Computed values

rev-vdW-DF2 predicts that the reaction Ir(EtCp)(chd)* → Ir(chd)* + (EtCp)* on Ir(111) (chd: 1,3-cyclohexadiene) (remark: DFT didn't follow the whole path; the saddle is mainly another motion than the bond's breaking) has an Ir–C distance in the transition state, breaking bond of 2.13 Å, a magnitude of the imaginary frequency at the transition state in the rigid-slab approximation of 33 cm^-1, a net Bader charge of the adsorbate at the transition state of 0.13 e and a ZPE correction to the forward barrier of -0.13 eV.
rev-vdW-DF2 gives the reaction Ir(cyclo[CCHCHCHCH])(C2H4)2* → Ir(C2H4)2* + cyclo[CCHCHCHCH]* on Si-terminated IrSi(011) (axes b < a < c) an Ir–C distance in the transition state, breaking bond of 3.46 Å, a magnitude of the imaginary frequency at the transition state in the rigid-slab approximation of 22 cm^-1, a net Bader charge of the adsorbate at the transition state of -1.80 e and a ZPE correction to the forward barrier of -0.04 eV.
rev-vdW-DF2 gives the reaction Ir(Me-amd)(CO)* → Ir(Me-amd)* + CO* on Al/Ir-terminated IrAl(110) (Me-amd: N,N'-dimethylacetamidinate) an Ir–C distance in the transition state, breaking bond of 2.51 Å, a magnitude of the imaginary frequency at the transition state in the rigid-slab approximation of 251 cm^-1, a net Bader charge of the adsorbate at the transition state of -1.50 e and a ZPE correction to the forward barrier of -0.05 eV.